Calculated properties

(2×1)-reconstructed Si(100) carrying one F on every dimer atom, etch step (*Si)SiF3 + F2(g) → *SiF + SiF4(g) (F2 breaking the last Si-Si back bond; once the site has reacted with 2 F2; Ge in place of one of the site's Si neighbours), lateral cell area of 1.18 nm²
functional: rev-vdW-DF2//r²SCAN+rVV10
remark: not checked against measurements
E_rxn, isolated reactants to isolated products: -7.31 eV

amorphous In-Ga-Zn oxide (In:Ga:Zn = 4:2:3), Ga atom (bonded to 4 O at 1.80 to 1.94 Å), defect-free, quenched sample 3
functional: LAK on r²SCAN geometries
remark: such values missed their lab check; a learned potential made the glass
⁷¹Ga quadrupole coupling constant (C_Q): -22.9 MHz

TiN (Fm-3m), cleavage on the (111) plane
functional: DFT (r2SCAN)
remark: this method missed its lab check; r2SCAN probably overstates the clean faces' magnetism; leaves out plastic flow and lattice trapping
ideal brittle (Griffith) fracture toughness under mode I loading: 1.72 MPa m^0.5

Pbca Hf0.5Zr0.5O2 doped with 3.12% Si on the cation sublattice plus 1.56% uncompensated vacancies on the O sublattice, zero pressure, one Zr16Hf15SiO63 SQS
functional: DFT-LDA
remark: not checked against measurements
energy relative to the polar orthorhombic Pca2_1 phase: 2.6 meV per formula unit

p(2×2) buckled-dimer reconstruction of clean Ge(100), etch step COF2(g) → COF (on 1 Ge) + F (on 1 Ge) (COF2 breaking its C-F bond), periodic slab with a lateral area of 1.28 nm²
functional: transition-state theory on rev-vdW-DF2//r²SCAN+rVV10
remark: not checked against measurements
log base 10 of the number of barrier crossings per second per open site from the gas at 25 °C and 1 Torr: 4.1
log base 10 of the number of barrier crossings per second per open site from the gas at 250 °C and 1 Torr: 2.4
log base 10 of the number of barrier crossings per second per open site from the gas at 600 °C and 1 Torr: 1.7
log base 10 of the per-second reaction rate constant of the adsorbed species at 25 °C: 9.5
log base 10 of the per-second reaction rate constant of the adsorbed species at 250 °C: 10.9
log base 10 of the per-second reaction rate constant of the adsorbed species at 600 °C: 11.6

gaseous Cu(NEt2)⁺, doublet, cation of: (diethylamido)copper
functional: ωB97X-D3(BJ)
energy of zero-point vibrations: 3.739 eV

alpha-aluminum(III) oxide, pair made of an aluminum vacancy and a chlorine substitutional on oxygen (V_Al–Cl_O), charge +1, spin 1/2, about C1 symmetry, nucleus: Al with 5 O at 1.77 to 2.05 Å and 1 Cl at 2.57 Å, 4.8 Å from the atom with the most spin
functional: r²SCAN on HSE06 geometries
remark: the ground state is unsure; the isotropic part lacks core polarization
isotropic component of the aluminum-27 hyperfine interaction: -5.50 MHz
b(²⁷Al) = (A∥ − A_iso)/2: 0.64 MHz

gaseous SnEt2, name: diethyltin
functional: binary-encounter-Bethe (BEB) theory on Hartree-Fock orbitals with an ωB97M-V threshold
remark: not checked against measurements
maximum total electron ionization cross section σ_max: 16.0 Å²
electron energy at the ionization cross section maximum: 65 eV

gas-phase reaction CH2F2 → CHF + HF
functional: transition-state theory on ωB97M(2)//PBE0-D3(BJ) with Lindemann falloff
remark: the same calculation in ωB97M-V missed its lab check on main-group rates; the saddle lies below the separated products
log10(k/s⁻¹) at 300 °C and 100 Pa N2: -17.1

bare C54-TiSi2(001) substrate against an amorphous HfO2 substrate with 6.7 × 10¹⁴ OH/cm², initial uptake of tetrakis(dimethylamido)hafnium after the inhibitor 3-hexyne (100 Pa; a layer with a one-molecule gap in each cell wherever it stays), precursor pressure of 10 Pa
functional: transition-state theory on optB88-vdW//r²SCAN+rVV10 (no better than guessing on published processes)
remark: r2SCAN+rVV10 missed its lab check on sticking probabilities; first steps on ideal surfaces, not a film's selectivity; one patch of a glass that a learned potential made; the limits are for a further step that takes 1 s or no time; the slab has a lower form; this approach missed its lab check on selectivity; uptake on TiSi2(001) is rough
lower limit of the base-10 logarithm of the rate of uptake on TiSi2(001) relative to that on HfO2 at 150 °C: -3.4
upper estimate of the log10 relative uptake rate, TiSi2 (001) versus HfO2, at 150 °C: 0.0

pristine Mo(110), MoO2Cl2 adsorbed on a full inhibitor layer of (dimethylamino)trimethylsilane (bound by SiMe3(NMe2) → SiC5H14N* + ½ H2; 2.0 per nm²), 1.54 nm² supercell, gas pressure 10 Pa
functional: transition-state theory on rev-vdW-DF2//r²SCAN+rVV10
remark: not checked against measurements; with estimated vibrations
log10 of the equilibrium fractional coverage of the molecular (non-dissociated) precursor state at 400 °C, ignoring its reactions: -3.6

adlayer of IrCp on Ir(211), simulation cell of 1.82 nm² in the surface plane
functional: RPBE//rev-vdW-DF2
remark: not checked against measurements; a forced packing, past saturation
ΔEf per adsorbate at 4.9 nm^-2 vs. Ir(s), CH4(g), H2(g), mean: 7.15 eV

P substituting for Sc at the Σ5 (210)[001] symmetric tilt grain boundary in L12 Al3Sc, one solute atom per 1.12 nm²
functional: DFT (r2SCAN)
remark: not checked against measurements; a lower, rearranged form isn't counted
solute-induced change in the work of separation per solute atom in the Rice-Wang model, lowest-energy site on either fracture surface (negative = embrittling): -0.74 eV
W_sep(segregated) − W_sep(clean), solute at the lowest-energy site on either fracture surface: -0.11 J/m2
surface segregation energy from a substitutional site in bulk Al3Sc, solute at its most stable site on either fracture surface (negative if bound): -2.20 eV

gas-phase ion-pair formation e⁻ + AlH(NMe2) → AlH⁺ + NMe2⁻ + e⁻
functional: ωB97M-V//ωB97X-D3(BJ)
remark: not checked against measurements
Eth (thermochemical, 0 K): 10.04 eV

InGaZnO4 (P2/m), Li on Zn's site, with its cations ordered, net spin 2 μB at charge +1 and 1 μB at charge 0
functional: hybrid DFT (HSE06)
remark: from an extrapolated curve; such values missed their lab check
ΔE_rel at q = +1, initial geometry q = 0: 0.87 eV
mean number of phonons emitted (Huang–Rhys factor) on relaxing in charge state +1 from the charge 0 geometry: 26

cyclo[CH2CH2CH2CH2CH2]* → cyclo[CH2CH2CH2CH2CH]* + H* on Ni(111)
functional: RPBE//rev-vdW-DF2
remark: the reactant is unbound in this method, so this means little
barrier height from the adsorbed reactant to the transition state: 1.03 eV

7-cation-layer rutile (P42/mnm) TiO2(101) slab in vacuum, unpassivated
functional: r²SCAN+rVV10
remark: the same calculation in HSE06 missed its lab check; the k-mesh can miss a band edge
ionisation potential from the bulk valence band maximum averaged over the two faces: 6.88 eV

single Cu adatom at a close-packed step of Ag(100)
functional: r²SCAN+rVV10
remark: this method missed its lab check on barriers
Ea for hopping on the upper terrace: 0.672 eV
hopping activation energy along the base of the step: 0.440 eV
E_hop for descent over the step (from the upper edge): 0.871 eV
ES barrier for descent by hopping, E_saddle(step) − E_saddle(terrace): 0.252 eV
exchange barrier for interlayer transport down the step, measured from the upper-edge site: 0.346 eV
step-edge (Ehrlich–Schwoebel) barrier for interlayer exchange, descent saddle minus terrace saddle: -0.273 eV

polar orthorhombic (Pca21) HfO2 with Al on 3.12% of the cation sites and V on 3.12% of the cation sites, stress-free, one quasi-random Hf30AlVO64 cell, single domain, axis 1 the long one and 3 along the polarization as counted from fluorite
functional: hybrid DFT (HSE06)
remark: not checked against measurements
piezoelectric coefficient d33: -2.1 pm/V
piezoelectric coefficient d31: -10.0 pm/V
piezoelectric coefficient d32: -0.5 pm/V
piezoelectric coefficient d15: -10.7 pm/V
piezoelectric coefficient d24: 8.1 pm/V
substrate-clamped piezoelectric response d33,f along c: -4.15 pm/V

the gas-phase reaction CuF → Cu + F
functional: ωB97M(2)//PBE0-D3(BJ)
heat of reaction, ΔH, at 298 K: 409.7 kJ mol⁻¹

amorphous In-Ga-Zn oxide (In:Ga:Zn = 1:1:2), Ga atom (bonded to 4 O; 3.53 Å from the defect) at interstitial H (charge -1; as a hydroxyl; nearest metals Zn at 2.6 Å, Zn at 2.6 Å, Ga at 2.6 Å, Ga at 2.6 Å and In at 2.9 Å)
functional: LAK on r²SCAN geometries
remark: such values missed their lab check; a learned potential made the glass; metals trap two of the electrons, and in HSE06 such forms are almost never as stable as charge +1; includes a lasting rearrangement of the glass
⁷¹Ga quadrupole coupling constant (C_Q): -7.0 MHz

gaseous FeCpH(CO), name: carbonyl(cyclopentadienyl)hydridoiron
functional: ωB97M-V without VV10//ωB97X-D3(BJ)
net dipole moment: 1.70 D

gas-phase reaction [Rh(CO)4]2 → 2 Rh(CO)4
functional: PBE0-D3(BJ)
remark: not checked against measurements; the dimer is a loose pair
dissociation enthalpy at 298 K: 156.6 kJ mol⁻¹
reaction entropy ΔSr (298 K, 1 bar): 198 J/(mol K)

MgO (magnesium monoxide), pair made of an oxygen vacancy and a chlorine substitutional on oxygen (V_O–Cl_O), lowest-energy structure on the migration pathway
functional: DFT (r2SCAN)
remark: a rival form or path lies close; a doubtful electronic state; not checked against measurements
lowest principal value of the elastic dipole tensor for q = +1, EF = E_VBM (positive = expansive): 14.2 eV
middle eigenvalue of the elastic dipole tensor, charge state +1, EF at the valence band maximum (positive for lattice expansion): 17.4 eV
P1 in the +1 charge state for EF = Ev (elastic dipole principal values ordered P1 ≥ P2 ≥ P3, positive for dilatation of the crystal): 17.4 eV

first intermediate in the aqueous cleavage of the Si-O bond of Si(NH2)3-OSiH3 (a cluster model of silicon oxynitride) by H3PO4, 3 further explicit waters, etchant at 1 mol/L, associative path; at this point: adduct
functional: B3LYP-D4/C-PCM
d(Si–O) for the bond to the leaving group: 1.643 Å

amorphous HfO2 with 6.7×10¹⁴ OH/cm², reaction O-H* + HfCp2Me2 → O-Hf(C5H5)Me2* + CpH (HfCp2Me2 = bis(cyclopentadienyl)dimethylhafnium) at a full inhibitor layer of (dimethylamino)trimethylsilane (bound by SiMe3(NMe2) + H* → SiC3H9* + C2H7N; 2.5 per nm²), less one molecule per cell,, 1.19 nm² supercell, gas pressure 10 Pa
functional: transition-state theory on HSE06-D3(BJ)//r²SCAN+rVV10
remark: not checked against measurements; from a constrained structure, not a true saddle; one patch of a glass that a learned potential made; with estimated vibrations
log10 k_fwd (k_fwd in s⁻¹, adsorbed reactant) at 250 °C: -13.1

a free-standing (011) film of 8 cation layers cut from polar orthorhombic (Pca21) ZrO2, polar axis c, 1×2 cell, with 3 × (F⁻ added on the positive face and O replaced by F on the negative face) per 76 Å² cell
functional: one-shot HSE06 on r²SCAN+rVV10 orbitals and geometries
remark: not checked against measurements; includes the effect of the field from its faces' net charge; it may have no barrier to the lower form; only metastable
excess energy normalised to surface area, averaged over both sides, taking the crystal and free HF and H2O at 0 K as zero: 0.608 J/m2
energy with respect to the bulk monoclinic (P21/c) phase and isolated HF and H2O molecules at 0 K: 241.9 meV per cation

gallium zinc oxide (amorphous, 5 Ga per 1 Zn), O atom (bonded to 3 Ga; 3.33 Å from the defect) at interstitial H (charge -1; as H on metal; nearest metals Zn at 1.7 Å, Ga at 1.7 Å, Zn at 3.1 Å, Ga at 3.2 Å and Zn at 3.2 Å)
functional: LAK on r²SCAN geometries
remark: such values missed their lab check; a learned potential made the glass; usually not the lowest form at this charge; includes a lasting rearrangement of the glass
¹⁷O QCC (C_Q): 5.79 MHz

t-Hf0.5Zr0.5O2 (001) slab in vacuum (P42/nmc, 3 cation layers), indices based on a 3.6 × 3.6 × 5.2 Å unit cell, layered Hf/Zr ordering, bare surfaces
functional: HSE06 on r²SCAN+rVV10 geometries
remark: this method missed its lab check; the k-mesh can miss a band edge
ionisation potential from the bulk valence band maximum averaged over the two faces: 8.71 eV

reaction Rh(acac)3(g) + 3/2 CH3OH(g) → Rh(s) + 3 Hacac(g) + 3/2 HCHO(g), Hacac: acetylacetone (enol), acac: acetylacetonate
functional: ωB97M(2) with measured sublimation enthalpies
remark: the same calculation in ωB97M-V missed its lab check
ΔH_rxn(298 K): 0.83 eV

alpha-quartz SiO2 (P3221), vacancy of Si next to interstitial H, charge 0, spin 1/2, about C1 symmetry, nucleus: O with 2 Si at 1.69 to 1.70 Å, part of the defect, 2.9 Å from the atom with the most spin
functional: PBEsol on HSE06 geometries
isotropic hyperfine parameter a for ¹⁷O: 0.62 MHz
b(¹⁷O) in A∥ = a + 2b: -0.34 MHz
¹⁷O CQ: -7.47 MHz
Voronoi spin population of the atom: 0.000 electrons

Si0.5Ge0.5(100)-(2×1), with one H on each dimer atom, C atom (in C4H9O; bonded to 3 H and C) of reacted butanal (turned into C4H9O (with H from the slab, on Si)), coverage 0.82 per nm²
functional: PBEsol ΔSCF on r²SCAN+rVV10 geometries
remark: one random arrangement of the alloy; other products may be lower
C 1s BE (vs. E_vac of the adsorbate-free surface, one-point calibration to experiment): 289.41 eV